Simulation summary

| compound | case | method | remark | shortest lattice constant [Å] | middle lattice constant [Å] | longest lattice constant [Å] | volume per formula unit [Å³] | largest displacement from an ideal site [Å] |
|---|---|---|---|---|---|---|---|---|
| anatase TiO2 with 1 In for Ti and 1 interstitial Li in 16 formula units | lowest arrangement found, stress-free, space group Pm | r2SCAN+rVV10 | not checked against measurements | 3.800 | 3.815 | 9.573 | 34.70 | 0.30 |